ordered Si₀.₅Ge₀.₁₂₅Sn₀.₃₇₅ (Cm), biaxially strained by +2.4% in the (001) plane, cell otherwise fixed / LDA / DOS within ~0.2 eV of EF: 0.048 states/eV per atom
Hf₂TiSe₆ (hafnium titanium selenide) (Immm) / PBE / density ρ: 7.150 g cm⁻³ / average nearest-neighbor distance: 2.737 Å / unit cell dimension a: 4.858 Å / lattice parameter b: 6.573 Å / c: 12.78 Å / Se-site bond length averaged over the 10 nearest neighbours: 3.079 Å
As₂SeTe₂, 2D slab, using the Sb₂SeTe₂ cell parameters / HSEsol / calculated min. direct gap: 1.271 eV
Mg2PBr (P3m1) / GW (G0W0 from LDA) / calculated band gap: 2.84 eV
InB₂Sb₃ (Fmm2) / r²SCAN+rVV10 / DOS within ~0.2 eV of EF: 0.147 states/eV per atom
GaTe (gallium telluride), 2D slab / r2SCAN / ionization potential (IP): 5.52 eV
Ga4Br7 (R-3m) / PBEsol / calculated min. direct gap: 1.885 eV
Cs₂Au₂I₃Cl₃ (Fmm2) / PBE / unit cell dimension a: 11.64 Å / lattice parameter b: 11.69 Å / c: 11.52 Å / density ρ: 4.857 g cm⁻³ / average nearest-neighbor distance: 2.782 Å / shortest bond length from Au to its first coordination sphere: 2.323 Å
Nd2Ni6As5 (I4/mmm) / PBE / atomic volume: 16.1 A^3/atom
Sr₃O₂Te (P3̄m1) / HSE06@PBE / calculated band gap: 1.13 eV
Li₂TaNbO₆ (lithium tantalum niobium oxide) (R3̄) / r2SCAN / electron effective mass: 0.65 m_0
Cs₄IrPtF₁₂ (cesium iridium platinum fluoride) (P3̄m1) / SevenNet-l3i5 (machine-learned potential) / B0: 15 GPa
Ni-Sn-Bi compound Ni₃Sn₂Bi₂ (Cm), (010)-plane biaxial strain: -3% / LDA / energy relative to the unstrained structure: 17.55 meV/atom / mean biaxial stress (tension positive): -5.411 GPa
cubic lanthanum oxide / optB88-vdW / calculated band gap: 3.46 eV; vs experimental value: La2O3 (C-form, Ia-3): optical gap 5.6 eV (film, onset of strong absorption, UV absorption edge)
Ga₃AlN₂As₂ (Cmm2), (001)-plane biaxial strain: -0.5% / LDA / calculated band gap: 0.00 eV
Cd2AsCl (R3m) / PET-OMat-S+D3(BJ) (machine-learned potential) / E_form: -0.39 eV per atom